We ran r2SCAN on FHMg (space group Pmn2₁) and found that its electron effective mass along the a axis is 0.50 m0, its conduction-band effective mass along b is 0.51 m0 and its electron effective mass me* along the c direction is 1.1 m0.
We ran r2SCAN+U on MgMnVO₄ (magnesium manganese vanadium oxide) (space group C222₁) and found that its conduction-band effective mass along b is 7.5 m0 and its electron effective mass along the a axis is 7.5 m0.
When LaCu₂InO₄ (lanthanum copper indium oxide) (space group P3̄m1) is calculated with r2SCAN, the me* in the ab plane is 0.37 m0 and the electron effective mass me* along the c direction is 2.5 m0.
We ran r2SCAN on Cl₃NPr₄S₃ (space group P6₃mc) and found that its me* in the ab plane is 4.2 m0 and its electron effective mass me* along the c direction is 2.4 m0.